First-principles data

With PBE0-D3(BJ), we obtain for the gas-phase reaction ZnF → Zn + F a Zn-F bond length to the leaving ligand in the reactant of 1.776 Å, a total Wiberg-Mayer bond order to the dissociating ligand of 0.37, a relaxed force constant of the breaking bond of 321 N/m, a Q_Bader(L), L = leaving ligand, reactant geometry of -0.71 e and an electronic dissociation energy to frozen fragments of 287 kJ mol⁻¹.